A two-dimensional (2D) nanosheet of ordered HfSe0.25S1.75 was studied in DFT-LDA, where its formation enthalpy equals -1.63 eV atom⁻¹.
CoIr3 (space group Pm-3m) was studied in r²SCAN, where its mean density of states in a window of roughly ±0.4 eV centred on EF equals 1.300 states/eV per atom.
A (110) slab of KH (potassium hydride) (space group Fm-3m) (thickness t = 11.9 Å) was studied in GGA-PBEsol, where its film thickness measured between the outermost atomic centers equals 9.748 angstrom and its shortest interatomic distance equals 2.676 angstrom.
Within HSE, cubic perovskite barium lithium hydride is found to have a calculated largest spacing between adjacent energy levels near the Fermi level of 3.332 eV and a calculated energy of the lowest unoccupied state relative to the highest occupied state of 3.332 eV.
ordered Al1.25In0.75O3 (space group P1) was studied in MACE-MPA-0+D3(BJ) (machine-learned potential), where its bulk modulus equals 203 GPa.
Within GGA-PBEsol, the (11-20) surface of PdNiSi4 (space group R-3m) (3.9 Å film) is found to have an electron work function of 4.49 eV.
Within r²SCAN, the (100) SrAl4 surface (space group I4/mmm) (thickness t = 11.0 Å) is found to have a mean nearest-neighbour (NN) spacing of 2.795 angstrom, a film thickness measured between the outermost atomic centers of 9.143 angstrom and a shortest interatomic distance of 2.614 angstrom.
Within GGA-PBEsol, the (10-10) wurtzite cadmium(II) telluride surface (thickness t = 12.1 Å) (remark: doubtful: it includes the strain energy of another functional's geometry) is found to have a surface formation energy of 0.31 J/m^2.
Within PET-OMat-S (machine-learned potential), Ag4Li3Zn (space group Im-3m) is found to have a formation enthalpy of -0.22 eV atom⁻¹.
Y2Al5In (space group I4/mmm) was studied in optB88-vdW (remark: doubtful: it includes the strain energy of another functional's geometry), where its E_mix (ref. YAl3 and YIn3, both Pm-3m) equals 32.85 meV per atom.
Within HSE06@PBE, Zn3Al2Si3N8 (space group Pm) is found to have a calculated band gap of 3.51 eV.
Within DFT-LDA, a two-dimensional (2D) nanosheet of NbSe2 (niobium(IV) selenide) (biaxially strained in-plane by +0.5%) is found to have an electron work function of 5.83 eV.
Within r2SCAN+D3(BJ), a two-dimensional (2D) nanosheet of tolbachite (copper dichloride) (N = 3 layers) is found to have a net magnetization of 0.33 μB/atom.
LaAgW2O8 (silver lanthanum double tungstate) (space group C2/m) was studied in GGA-PBEsol, where its lattice parameter a equals 10.29 angstrom, its cell length b equals 11.13 angstrom, its cell length c equals 7.337 angstrom, its crystal density equals 7.555 g/cm³, its mean nearest-neighbour (NN) spacing equals 1.916 angstrom and its angle β between the conventional lattice vectors a and c equals 129.0 degrees.
Within revPBE, a two-dimensional (2D) nanosheet of Tl2HF (remark: doubtful: the cell and its end members may not have kept one structure) is found to have a mixing enthalpy ΔH_mix with respect to TlF and TlH in the same 2D structure of 11.46 meV per atom.
A neutral lithium vacancy in LiFeP (space group P4/nmm) (24-atom host supercell) was studied in r²SCAN, where its mean density of states in a window of roughly ±0.4 eV centred on EF equals 0.664 states/eV per atom.
Within GGA-PBE, InCu3O2 (space group R-3m) is found to have a lowest zone-center optical phonon frequency (negative if imaginary) of 53.73 cm-1.
Within GGA-PBEsol, a neutral indium vacancy (site 2 of 2) in YScInN3 (space group P3m1) (supercell size: 36 atoms, reference: pure elements) is found to have a defect formation enthalpy ΔHf of 5.27 eV.
Within AM05, the (11-20) surface of Cd2Zn3S5 (space group R3m) (7.8 Å film) is found to have an ionization potential of 6.19 eV.
Within MACE-MPA-0 (machine-learned potential), a neutral oxygen vacancy (site 3 of 3) in ordered Hf0.25Ti0.75O2 (space group C2/m) (supercell size: 36 atoms, reference: pure elements) is found to have a defect formation enthalpy ΔHf of 4.04 eV.
HfVSe4 (space group P2_1/c) was studied in HSE, where its largest on-site spin moment equals 1.656 μB.
Within MACE-MPA-0 (machine-learned potential), a neutral oxygen vacancy (site 2 of 3) in LaYAl2O6 (space group Imm2) (supercell size: 60 atoms, reference: pure elements) is found to have a defect formation enthalpy ΔHf of 5.70 eV.
Within GGA-PBEsol, the (11-20) CdSiNSb surface (space group P3m1) (thickness t = 9.8 Å) is found to have a calculated band gap of 0.68 eV.
Within GGA-PBEsol, P substituting for C (site 1 of 3) in Nb2CN (space group Pm) (1 in 6) is found to have a mean density of states in a window of roughly ±0.4 eV centred on EF of 0.404 states/eV per atom.